DFT results

With r2SCAN + harmonic transition-state theory, we obtain for a Si dangling bond (backed by two Si and one O) near the interface of HfO2 on Si(001) (0.4 Å into the Si from interface 1, the upper (001) face of Si against HfO2, total charge 0, reaction: Si-H → bare Si + H in a nearby bond) (remark: one path at one site in one model; only H's modes are counted, with one too many at the saddle; no tunnelling; the same calculation in HSE06 missed its lab check) a forward-rate isotope ratio, H over D, at T = 125 °C of 1.4 and a forward-rate isotope ratio, H over D, at T = 400 °C of 1.2. With r2SCAN + harmonic transition-state theory, we obtain for a Ga dangling bond (backed by three As) near the interface of HfO2 on GaAs(110) (1.0 Å into the GaAs from interface 1, the upper (110) face of GaAs against HfO2, total charge +1, reaction: Ga-H + H on an anion → bare Ga + H2) (remark: one path at one site in one model; the reactants have a lower arrangement; only H's modes are counted; no tunnelling; not checked against measurements) a forward-rate isotope ratio, H over D, at T = 125 °C of 3.6 and a forward-rate isotope ratio, H over D, at T = 400 °C of 2.3. Calculations on V_O near the interface of HfO₂/SiO₂ on Si₀.₇₅Ge₀.₂₅(001) pseudomorphically strained to Si (0.3 Å into the Si0.75Ge0.25 from interface 1, the upper (001) face of Si0.75Ge0.25 against SiO2, total charge 0, reaction: Si-Si + H2 → Si-H + H-Si) with r2SCAN + harmonic transition-state theory (remark: one path at one site in one model; only H's modes are counted; no tunnelling; not checked against measurements) yield a forward-rate isotope ratio, H over D, at T = 125 °C of 2.7, a forward-rate isotope ratio, H over D, at T = 400 °C of 2.2, a KIE (k_H/k_D) of the reverse reaction at 125 °C of 2.6 and a KIE (k_H/k_D) of the reverse reaction at 400 °C of 1.9. With r2SCAN + harmonic transition-state theory, we obtain for a near-interface Si dangling bond with two Si and one Ge back-bonds at SiO₂ on Si-strained Si₀.₅Ge₀.₅(001) (0.8 Å into the Si0.5Ge0.5 from interface 2, total charge 0, reaction: Si-H + NH3 → Si-NH2 + H2) (remark: one path at one site in one model; may include a change elsewhere in the stack; only H's modes are counted; no tunnelling; not checked against measurements) a forward-rate isotope ratio, H over D, at T = 125 °C of 6.0, a forward-rate isotope ratio, H over D, at T = 400 °C of 3.0, a KIE (k_H/k_D) of the reverse reaction at 125 °C of 2.8 and a KIE (k_H/k_D) of the reverse reaction at 400 °C of 2.3. Calculations on near-interface O vacancy in HfO₂/GaN(0001) (0.8 Å into the amorphous HfO2 from interface 1, the Ga face, (0001), of GaN against HfO2, total charge +2, reaction: H in the O vacancy + H on a nearby anion → the vacancy + H2) with r2SCAN + harmonic transition-state theory (remark: one path at one site in one model; may include a change elsewhere in the stack; the reactants have a lower arrangement; only H's modes are counted; no tunnelling; not checked against measurements) yield a forward-rate isotope ratio, H over D, at T = 125 °C of 3.3 and a forward-rate isotope ratio, H over D, at T = 400 °C of 2.2. Calculations on regular Hf–O bond, near-interface, HfO₂ on InP(001) with In termination (3.0 Å into the amorphous HfO2 from interface 1, the upper cation-terminated (001) face of InP against HfO2, total charge 0, reaction: Hf-O + H2 → Hf-H + H-O) with r2SCAN + harmonic transition-state theory (remark: one path at one site in one model; the bonds that change differ from those named; only H's modes are counted, with one too many at the saddle; no tunnelling; not checked against measurements) yield a forward-rate isotope ratio, H over D, at T = 125 °C of 1.6, a forward-rate isotope ratio, H over D, at T = 400 °C of 1.4, a KIE (k_H/k_D) of the reverse reaction at 125 °C of 2.1 and a KIE (k_H/k_D) of the reverse reaction at 400 °C of 1.5.